monoclinic BaAs3 (barium arsenide) (P21/c, #14), (100) slab, film thickness 12.9 Å; LDA; ionization energy 3.6 eV
monoclinic ZrPt2S2Se4 (Cm, #8), freestanding sheet, 2-layer stack; rVV10 (remark: doubtful); ionization energy 5.7 eV
trigonal CoS2O6F2 (P-3, #147), freestanding sheet, 2-layer stack; HISS; ionization energy 9.1 eV
PtOF2 (Pca21), sheet, 2 layers; r2SCAN+D3(BJ); ionization energy 9.3 eV
MgY2F8 (C2/m), (001) surface, 12.9 Å film; HISS; ionization energy 10.3 eV
TiSi2C3 (Imm2), (100) surface, 9.4 Å film; r²SCAN; ionization energy 4.8 eV
trigonal InGaSeTe (P3m1, #156), freestanding sheet, 3-layer stack; r2SCAN+D3(BJ)-ATM (remark: doubtful); ionization energy 5.5 eV
TaMoReS6 (tantalum molybdenum rhenium sulfide), Mo_S⁰ (next to 1 Re and 2 Ta) in a sheet, simulation box of 27 atoms; LDA (remark: doubtful); ionization energy 5.3 eV